DFT results

## NaV₄O₈ (space group No. 82), element: Na
r²SCAN results
average voltage for full Na extraction: 2.89 V